First-principles data

NiSi (#62), isolated 1.17 nm thick (010) slab, 7 atomic planes, ordered array of 3.5 Cl adatoms per nm² on the upper surface by DFT-r2SCAN → z(Cl) − z(highest film atom) 1.96 Å, shortest Cl(ads)–Si interatomic distance 2.10 Å